At the r2SCAN meta-GGA level, an In atom (with a share of the trapped electrons; neighbours O at 2.07, 2.11 and 2.12 Å; nearest metal In at 2.77 Å; 1.46 Å from the defect) at an O vacancy (charge 0; the missing O was bonded to 3 In and 1 Zn; nearest metals In at 1.5 Å, In at 2.0 Å, Zn at 2.8 Å, In at 2.8 Å and In at 3.3 Å) in amorphous InGaZnO4 of low density (5.24 g/cm³) (remark: a learned potential made the glass) shows an excess s-electron population in the atomic sphere over that of the same atom in the absence of the defect of 0.13.
At the HSE06 hybrid DFT level, the Ca_{i} defect in alpha-quartz silica (space group P3221) (at the energy minimum of the migration path) (remark: not checked against measurements) shows a ΔV_rel (q = +2, E_F = E_V) of 12.5 Å^3 and a defect relaxation volume in charge state +2 at E_F = E_CBM of 46.1 Å^3.
According to r2SCAN+rVV10, a dangling bond on an N atom bonded to two Si, near Si3N4/polar-GaN interfaces (2.4 Å into the amorphous Si3N4 from interface 2, the N face, (000-1), of GaN against Si3N4, total charge 0, reaction: N-H + H′2 → N-H′ + HH′) (remark: one path at one site in one model; an end point may not be fully relaxed; the path dips below its start; not checked against measurements) has a total-energy change from initial to final state of 0.00 eV.
At the rev-vdW-DF2 level, RuCl2(CO)2 adsorbed on Ru(0001) with an N precoverage of 5.9 nm⁻² (surface cell area 1.02 nm²) shows a sum of net atomic Bader charges over the adsorbate of -0.12 e, a ΔΦ_ads of 0.07 eV and a highest harmonic wavenumber of the adsorbate of 2037 1/cm.
According to transition-state theory on r2SCAN+rVV10, the reaction GeH4(g) → GeH3* + H* (dissociative adsorption) at the two atoms of one dimer (bare Si and bare Si) on clean silicon (001) 2×1 surface under an equibiaxial in-plane strain of +3.0% (2.51 nm² surface cell) (remark: this method missed its lab check on barriers) has a log10 of the number of barrier crossings per second per free site from the gas at 1 Torr, 400 °C of 3.8, a log10 of the number of barrier crossings per second per free site from the gas at 1 Torr, 600 °C of 3.6, a log10 of the number of barrier crossings per second per free site from the gas at 1 Torr, 800 °C of 3.5, a log10 of the number of barrier crossings per second per free site from the gas at 1 Torr, 1000 °C of 3.5, a lg(k/s⁻¹), adsorbed state → TS, at 400 °C of 10.2 and a lg(k/s⁻¹), adsorbed state → TS, at 600 °C of 10.7.
According to HSE06 hybrid DFT, Pd adatom on free-standing monolayer h-BN (remark: the conduction band edge is a weakly bound state; such values missed their lab check) has a donor ionization energy (0/1+) of 5.34 eV and a trap depth E_c − E_t (1−/0) of 0.47 eV.
According to rev-vdW-DF2//r2SCAN+rVV10, the reaction Hf* + Cl* + HCOOH(g) → Hf(HCOO)* + HCl(g) at a top Hf atom (originally bonded to 4 O and 3 Cl) on chlorinated monoclinic HfO2(-111), with 9.2 Cl per nm² (1.31 nm² cell) (remark: not checked against measurements; a state may be metastable; includes the strain of a crowded layer; may include a rearrangement of the surface) has a reaction energy of ligand uptake of -0.97 eV.
According to LAK on r2SCAN geometries, a Ga atom (bonded to 5 O at 1.87 to 2.00 Å) in a-InGaZnO (In:Ga:Zn = 4:2:3) (quenched structure 1, no defects) (remark: such values missed their lab check; a learned potential made the glass) has a C_Q (e²qQ/h) of ⁷¹Ga of 13.2 MHz.